The recoil ejection of SiCl from the surface of pristine Si(100) in the p(2×2) buckled-dimer reconstruction after an uptake of 5.1 Cl atoms nm⁻² (kick along the outward normal to the group SiCl as a whole, which has 3 Si-Si bonds to the surface and whose Si lies 1.94 Å below the highest atom, 1.18 nm² cell at 0 K, one trajectory after a recoil of 9.406 eV) was studied in r2SCAN molecular dynamics, where its restoring force on the SiCl group at t = 9.77 fs equals 3.40 eV/Å, its restoring force on the SiCl group at t = 20.33 fs equals 4.63 eV/Å, its restoring force on the SiCl group at t = 34.08 fs equals 3.52 eV/Å, its restoring force on the SiCl group at t = 48.19 fs equals 1.84 eV/Å, its restoring force on the SiCl group at t = 69.14 fs equals 1.60 eV/Å and its restoring force on the SiCl group at t = 91.56 fs equals 1.03 eV/Å.